Calculated properties

HSE06 on r2SCAN geometries gives an O atom (bonded to 2 In, 1 Ga and 1 Zn; 3.51 Å from the defect) at interstitial H (charge +1; as a hydroxyl; nearest metals Zn at 2.5 Å, In at 2.7 Å, Zn at 2.7 Å, In at 2.8 Å and In at 3.5 Å) in amorphous In-Ga-Zn oxide (In:Ga:Zn = 2:1:2) (remark: such values missed their lab check; a learned potential made the glass; includes a lasting rearrangement of the glass) a ¹⁷O quadrupolar coupling constant C_Q of -3.15 MHz.